First-principles data

- Hf4Si8Ta3Ti (space group Pmm2, orthorhombic): GGA-PBE average bond length from Hf to its 12 closest atoms 2.932 Å
- ordered Hf0.25Zr0.75Al3 (space group Amm2, orthorhombic): r²SCAN average bond length from Hf to its 12 closest atoms 2.890 Å
- AuHf4Zn (space group C2/m, monoclinic): GGA-PBEsol average bond length from Hf to its 12 closest atoms 3.052 Å
- ordered Hf0.25Ti0.75Si0.5Ge0.5 (space group Fmmm, orthorhombic): GGA-PBEsol average bond length from Hf to its 12 closest atoms 2.823 Å